Computed values

| Compound | Symmetry | System | Method | Calculated band-gap energy [eV] |
|---|---|---|---|---|
| TiS2 | - | sheet | GFN1-xTB (tight binding) | 0.5 |
| MoW2 | P-3m1 | lattice fixed to that of TiW2 | DFT-PBEsol | 0.0 |